Computed values

r²SCAN run on FeIr2Rh in I-4m2, (100) surface, 3.8 Å film finished: mean NN distance = 2.481 Å, separation of the film's two opposite outermost atomic planes = 2.312 Å, minimum interatomic distance = 2.444 Å
r²SCAN run on orthorhombic In2Ga2B2AsSb5 in Pmm2, no. 25 finished: Ga2B4AsSb5–Ga2In4AsSb5 mixing energy (Pmm2 endmembers as reference) = 50.31 meV per atom
PET-MAD-S 1.6 (machine-learned potential) run on KHBr2 in I4/mcm finished: E_form = -1.2 eV/atom
HSE run on Rb2MgCdF6 in P4/mmm, O substituting for F (next to 2 Cd), 1 in 18 finished: lattice constant a = 6.015 Å, c lattice constant = 4.313 Å, ⟨d⟩ from the doped site to its 2 NNs = 2.161 Å, volumetric strain based on volume per atom = 0.615 %
GAM run on orthorhombic CdFr2Te2 in Ibam, no. 72, Cu_Cd, site fraction 1/6 (remark: doubtful: it includes the strain energy of another functional's geometry) finished: ΔE_sub = 1.6 eV
GAM run on rhombohedral ordered Cs0.8K0.2H(11-20) surface in R-3m, no. 166, film thickness 8.6 Å finished: electron affinity = 0.9 eV
r²SCAN+SOC run on orthorhombic SnZr5Ge2 in Fmmm, no. 69, Sb_Ge, site fraction 1/8 finished: ΔE_sub = 0.3 eV
GGA-PBEsol run on monoclinic Mo2TaSi6(110) surface in C2/m, no. 12, film thickness 8.5 Å finished: surface energy per unit area = 2.5 J m⁻²